Calculated properties

| crystal | case | functional | minimum Nd bond length at the lowest-energy domain-wall site [Å] | Bader partial charge of the neodymium atom at its most favorable site at the domain wall [e] | d_min(Nd) in the preferred domain [Å] | Bader charge of Nd in its preferred domain [e] |
|---|---|---|---|---|---|---|
| Nd-for-Li substitution at a (11-20)-plane 180° domain wall in the R3c phase of LiNbO3 | Y wall, defect charge +2, fractional position (0.25, 0.25, 0.25) in the non-polar parent's rhombohedral cell, areal density one defect per 82 Å² | r2SCAN+rVV10 | 2.22 | 2.17 | 2.22 | 2.16 |